DFT results

We ran PBEsol + Boltzmann transport with electron-phonon scattering on half-Heusler MgAuSn [F-43m] (remark: the same calculation in r2SCAN missed its lab check on Hall coefficients for a constant mean free path) and found that its normal Hall coefficient at 295 K (low field, negative for n-type conduction) is 2.80 ×10⁻¹⁰ m³/C and its phonon-limited Hall mobility μH at 295 K is 39 cm²/(V s).

We ran DFT (r2SCAN) on Si3N4 [P63/m] (β-Si3N4-type structure, in tension along [0001], other stresses relaxed) and found that its transverse strain ε⊥ orthogonal to [21̄1̄0] and the load under an applied tensile strain of 26.9% is -7.4 %.

When an O atom (neighbours Ga at 1.85 Å (which has 4 O), Ga at 1.86 Å (3 O), Zn at 1.98 Å (4 O); 2.42 Å from the defect) at an O vacancy (charge +1; the missing O was bonded to 2 Ga and 2 Zn; nearest metals Ga at 1.6 Å, Zn at 1.9 Å, Zn at 2.4 Å, Ga at 2.4 Å and Zn at 3.5 Å) in amorphous InGaZnO₄ is calculated with LAK on r2SCAN geometries (remark: not checked against measurements; a learned potential made the glass; this form is never the stable one in HSE06), the Fermi contact coupling A_iso of ¹⁷O is -43.8 MHz, the oxygen-17 principal hyperfine parameter A of smallest magnitude is -33.2 MHz, the principal value of A(¹⁷O) with the second-largest magnitude is -33.6 MHz and the ¹⁷O hyperfine principal value (largest in magnitude) is -64.8 MHz.

When C in place of O near the interface of amorphous SiO₂ atop amorphous InGaZnO₄ in model 2 (4.0 Å into the amorphous InGaZnO4 from interface 1) is calculated with DFT (r2SCAN) (remark: one site in one model; a metastable level in HSE06; the glass itself may hold the carrier; includes a wider rearrangement of the stack; an unsure charge correction; the same calculation in HSE06 missed its lab check), the defect level (+3/+2) above EV of a-InGaZnO₄ is 0.93 eV.

We ran PBEsol ΔSCF on r2SCAN+rVV10 geometries on a C atom (bonded to H, O and 2 C) of intact adsorbed AlMe2(OiPr) on pristine (001) facet of C54-type TiSi₂ (coverage 0.64 per nm²) (remark: its lab check passed, but had no case like this; the thin slab distorts; the surface is metastable, as it has a lower form; a bond of the surface opens) and found that its C 1s core-level binding energy relative to EF (calibrated against one experimental peak) is 286.91 eV.

When a C substitutional on P in zinc blende InP (charge -1, no free-carrier scattering, 1e20 defects/cm³) is calculated with HSE06 (partly with r2SCAN force constants) + T-matrix and Boltzmann transport (remark: the same calculation in r2SCAN missed its lab check on dopants that give free carriers; the defect's scattering is probably a little low), the κ_lat at 300 K with the defect modeled as a pure force-constant perturbation is 45.8 W m-1 K-1.

When an O atom (bonded to 2 Ga and 1 Zn at 1.81 to 2.02 Å) in amorphous In-Ga-Zn oxide (In:Ga:Zn = 1:3:2) (defect-free, quenched sample 4) is calculated with r2SCAN with semicore states (remark: such values missed their lab check; a learned potential made the glass), the ¹⁷O quadrupolar coupling constant C_Q is 5.57 MHz.

We ran HSEsol on a F–F defect pair (Fᵢ–F_O) in bixbyite In₂O₃ (in its lowest form at each charge) (remark: not checked against measurements) and found that its defect relaxation volume for q = 0 is 6.9 Å3, its lower bound over defect orientations of the formation energy change per unit tensile biaxial strain in the (001) plane, defect charge 0 is -103 meV/%, its maximum dE_f/dε over defect orientations for biaxial tensile strain in the (001) plane, charge state 0 is -63 meV/%, its strain derivative of the defect formation energy for uniaxial stress along [110] (tensile strain positive), charge state 0, minimum over defect orientations is -61 meV/% and its strain sensitivity of the defect formation energy under [110] uniaxial tensile stress, signed maximum over orientations (q = 0) is 4 meV/%.

We ran r2SCAN-D4//ωB97X-D3(BJ) on the gas-phase dissociative ionization e⁻ + Mo(NtBu)2(NMe2) → Mo(NtBu)2⁺ + NMe2 + 2 e⁻ (remark: not checked against measurements) and found that its 0 K thermochemical threshold energy is 9.63 eV.

When *Mo(OH) → *MoO + *H over Mo(110) is calculated with rev-vdW-DF2, the O–H distance in the transition state, breaking bond is 1.20 Å, the ν_imag of the transition state (magnitude, slab frozen) is 1285 1/cm, the net Bader charge of the adsorbate at the transition state is -0.62 e and the E_ZPE(TS) − E_ZPE(IS) is -0.17 eV.

When the reaction SiO* → O* + Si* on Al/Co-terminated CoAl(110) is calculated with harmonic transition-state theory on r2SCAN+rVV10//rev-vdW-DF2 (remark: the same calculation in rev-vdW-DF2 missed its lab check on barriers; the slab's lower magnetic state isn't used), the lg(k_fwd/s⁻¹) at 200 °C is 8.9, the lg(k_fwd/s⁻¹) at 300 °C is 9.6, the lg(k_fwd/s⁻¹) at 400 °C is 10.0, the base-10 logarithm of the per-site reverse rate constant in s⁻¹ at 300 °C and unit coverages is 8.8 and the log10 of the probability of reaction per surface impingement from the gas at 300 °C is 0.0.

When an isolated pair of neutral N and Bi atoms (lowest electronic state found, classical scattering by the repulsive part of the potential, by centre-of-mass energy) is calculated with scalar-relativistic Hartree-Fock (remark: not checked against measurements), the elastic momentum-transfer cross section Qm at 100 eV is 3.40 Å², the elastic momentum-transfer cross section Qm at 300 eV is 1.98 Å², the elastic momentum-transfer cross section Qm at 1000 eV is 0.984 Å² and the elastic momentum-transfer cross section Qm at 3000 eV is 0.462 Å².

When a homonuclear pair of neutral chromium atoms in isolation (lowest electronic state found, head-on collision, by centre-of-mass energy) is calculated with scalar-relativistic MP2 (remark: not checked against measurements; far from CCSD(T), as second order isn't enough), the classical turning point at 3 eV is 1.530 Å and the classical turning point at 30 eV is 1.039 Å.

We ran DFT (PBEsol) on diffusion of the W self-interstitial along the (114)[1-10] symmetric tilt grain boundary in C11b WSi2 (remark: not checked against measurements; a path might leave an antisite behind) and found that its migration energy along [11̄0] is 2.27 eV, its migration energy along [221̄] is 2.48 eV, its migration barrier along the easiest direction, referenced to bulk is 0.69 eV and its migration barrier in the easiest direction minus the bulk's, plus the segregation energy is -5.18 eV.

When the gas-phase dissociative ionization e⁻ + CNMe → CH2NC + H⁺ + 2 e⁻ (parent molecule: methyl isocyanide) is calculated with CCSD(T)//ωB97X-D3(BJ), the 0 K thermochemical threshold energy is 17.67 eV.

We ran DFT (PBEsol) on an anatase-type TiO₂–ZrO₂ superlattice with (001) stacking (2 and 2 cation planes in turn, stress-free, space group P21/m, the ideal anatase cell's axes a ≤ b, single domain at 0 K and fixed strain) (remark: the same calculation in r2SCAN+rVV10 missed its lab check) and found that its out-of-plane εr between E = ±1 MV/cm is 18.9, its field-induced out-of-plane polarization at 1 MV/cm is 1.59 μC cm⁻² and its Wst (1 MV/cm, E ⊥ layers) is 0.79 J/cm³.